Simulation summary

1. ZB GaAs, N-on-As substitution complexed with an O-on-As substitution, charge 0, spin 1/2, about Cs symmetry, nucleus: As with 4 Ga at 2.44 to 2.55 Å, 2.55 Å from the atom with the most spin, mean of 2 alike: HSE06 (remark: this charge is never the stable one; the isotropic part lacks core polarization; in a test radical the isotropic part was over 25% off the all-electron value) ⁷⁵As isotropic hyperfine coupling constant a_iso 160 MHz, axial component T of the As-75 hyperfine tensor (A∥ = a_iso + 2T) 22.7 MHz